First-principles data

HSE06 ΔSCF on r2SCAN geometries predicts that a titanium vacancy (V_Ti) in tetragonal strontium titanate (charge -4, atom: Ti with 6 O at 1.78 to 2.05 Å, 3.9 Å from the defect) (remark: such values missed their lab check, which had only other elements) has a binding-energy shift of the Ti 2p photoemission peak from its position in the defect-free material of -0.55 eV. ωB97M-V with measured sublimation enthalpies and rev-vdW-DF2's formation energy of the solid gives the reaction ScCp2Cl(g) + 4 AlH3(N(CH3)3)(g) → Al3Sc(s) + AlCl(g) + 2 CpH(g) + 4 N(CH3)3(g) + 5 H2(g) (remark: this method missed its lab check) a ΔH(298 K) of reaction of 3.46 eV.